DFT results

r2SCAN gives InGa₂AlSb₂As₂ [#38] a maximum phonon frequency at Γ (simulation cell) of 331.6 cm-1 and an enthalpy of mixing ΔH_mix from the Amm2 end members InGa₂AlSb₄ and InGa₂AlAs₄ of 34.11 meV/atom.

PBEsol gives CdHg₃H₄Br₄ [#1] a maximum phonon frequency at Γ (simulation cell) of 4222 cm-1.

HSE06 gives ZnCd2HgS3Se [Pm] a maximum phonon frequency at Γ (simulation cell) of 295.9 cm-1 and an enthalpy of mixing ΔH_mix from the Amm2 end members Cd₃HgS₃Se and Zn₃HgS₃Se of 15.11 meV/atom.

PET-OMat-S (machine-learned potential) predicts that Ta₂Rh₃Au [#6] has a maximum phonon frequency at Γ (simulation cell) of 225.2 cm-1 and an enthalpy of mixing ΔH_mix from the Cmcm end members TaRh₂ and TaAu₂ of -8.722 meV/atom.

MACE-MPA-0 (machine-learned potential) predicts that Sn₂Ge₃Se₆ [#5] has a maximum phonon frequency at Γ (simulation cell) of 181.6 cm-1 and an enthalpy of mixing ΔH_mix from the C2/m end members Sn₅Se₆ and Ge₅Se₆ of -2.123 meV/atom.

PET-OMat-S (machine-learned potential) predicts that Nb₂Rh₂BiSb [#115] has a maximum phonon frequency at Γ (simulation cell) of 209.2 cm-1 and an enthalpy of mixing ΔH_mix from the F4̄3m end members NbRhSb and NbRhBi of -1.411 meV/atom.

HSE06 gives CsKRbLaI₆ [#146] a maximum phonon frequency at Γ (simulation cell) of 130.2 cm-1 and an enthalpy of mixing ΔH_mix from the R3 end members CsRb₂LaI₆ and CsK₂LaI₆ of -1.390 meV/atom.

SevenNet-0 (machine-learned potential) predicts that TaNb2 [P4/mmm] has a maximum phonon frequency at Γ (simulation cell) of 145.2 cm-1.

GFN1-xTB (tight binding) gives In₂AsP [#8] a maximum phonon frequency at Γ (simulation cell) of 331.5 cm-1 and an enthalpy of mixing ΔH_mix from the P63mc end members InP and InAs of -23.73 meV/atom.

HSE06 predicts that Ir4P4TeS3 [R3] has a maximum phonon frequency at Γ (simulation cell) of 462.3 cm-1 and an enthalpy of mixing ΔH_mix from the P213 end members IrPTe and IrPS of 77.71 meV/atom.

PBEsol gives SnGeTe2 [P4/mmm] a maximum phonon frequency at Γ (simulation cell) of 116.5 cm-1.

PBEsol predicts that TlIn₂H₃F₆ [#12] has a maximum phonon frequency at Γ (simulation cell) of 1461 cm-1.

r2SCAN gives lithium hydrosulfide [#40] a maximum phonon frequency at Γ (simulation cell) of 2680 cm-1.

SOGGA gives CuAgIn₂Se₄ [#82] a maximum phonon frequency at Γ (simulation cell) of 212.3 cm-1.

EAM (force field) predicts that Mg₄PdAu₃Al₂ [#5] (remark: doubtful: it relaxed to a cell whose proportions differ from the given one's by over 8%) has a maximum phonon frequency at Γ (simulation cell) of 283.1 cm-1 and an enthalpy of mixing ΔH_mix from the Immm end members Mg₂Pd₂Al and Mg₂Au₂Al of -1.634 meV/atom.

PBE0-1/3 gives CdMgZnSSe2 [Cc] a maximum phonon frequency at Γ (simulation cell) of 341.2 cm-1 and an enthalpy of mixing ΔH_mix from the Imm2 end members CdZn₂SSe₂ and CdMg₂SSe₂ of 3.757 meV/atom.

r2SCAN predicts that Cs₂MgI₂Cl₂ [#139] has a maximum phonon frequency at Γ (simulation cell) of 219.5 cm-1 and an enthalpy of mixing ΔH_mix from the I4/mmm end members Cs₂MgCl₄ and Cs₂MgI₄ of -13.13 meV/atom.

MACE-MPA-0 (machine-learned potential) predicts that Mg₂Sc₂Ni [#69] has a maximum phonon frequency at Γ (simulation cell) of 240.8 cm-1.

optPBE-vdW predicts that BeAu₂SiSe₄ [#121] has a maximum phonon frequency at Γ (simulation cell) of 478.1 cm-1.

LDA gives Sr₅MgN₂Sb₂ [#139] a maximum phonon frequency at Γ (simulation cell) of 440.4 cm-1.

PET-OMat-S+D3(BJ) (machine-learned potential) predicts that ZrSnO4 [C2/m] has a maximum phonon frequency at Γ (simulation cell) of 833.5 cm-1 and an enthalpy of mixing ΔH_mix from the C2/m end members SnO₂ and ZrO₂ of -13.90 meV/atom.

PBEsol predicts that La₂YMoO₆ [#1] (remark: not the ground state) has a maximum phonon frequency at Γ (simulation cell) of 569.5 cm-1, a largest atomic spin magnetic moment of 1.834 Bohr magnetons and an enthalpy of mixing ΔH_mix from the R3̄ end members Y₃MoO₆ and La₃MoO₆ of 9.477 meV/atom.

PBEsol predicts that KNa₃C₄N₄ [#6] has a maximum phonon frequency at Γ (simulation cell) of 2114 cm-1 and an enthalpy of mixing ΔH_mix from the Pnma end members KCN and NaCN of 3.388 meV/atom.

SevenNet-0 (machine-learned potential) gives Ba2ZrSnO6 [R-3] a maximum phonon frequency at Γ (simulation cell) of 725.8 cm-1.

PET-OMAD-S+D3(BJ) (machine-learned potential) gives Cs₄Sn₄Br₅Cl₇ [#6] a maximum phonon frequency at Γ (simulation cell) of 263.1 cm-1.

HSE06 predicts that In₂GaAl₂P₃Sb₂ [#8] has a maximum phonon frequency at Γ (simulation cell) of 419.6 cm-1 and an enthalpy of mixing ΔH_mix from the Imm2 end members Ga₃Al₂P₃Sb₂ and In₃Al₂P₃Sb₂ of -2.364 meV/atom.

PBEsol gives CuAlCl4 [I-4] a maximum phonon frequency at Γ (simulation cell) of 491.8 cm-1.

r2SCAN predicts that LiVCoAl [#216] has a maximum phonon frequency at Γ (simulation cell) of 544.1 cm-1.

PET-OMat-S (machine-learned potential) predicts that Co₂NbV [#123] has a maximum phonon frequency at Γ (simulation cell) of 289.7 cm-1 and an enthalpy of mixing ΔH_mix from the P4/mmm end members CoV and CoNb of 23.34 meV/atom.

PET-MAD-S 1.6 (machine-learned potential) gives Ag₂TiSTe₂ [#36] (remark: doubtful: the cells may differ in a second way, such as a distortion that only some of them made, so their differences needn't come from the stated change) a maximum phonon frequency at Γ (simulation cell) of 377.3 cm-1.

PET-OMat-S (machine-learned potential) gives Cs2KH6N3 [Cm] a maximum phonon frequency at Γ (simulation cell) of 3365 cm-1.

PET-MAD-S 1.6 (machine-learned potential) gives lead titanate [#74] a maximum phonon frequency at Γ (simulation cell) of 776.5 cm-1.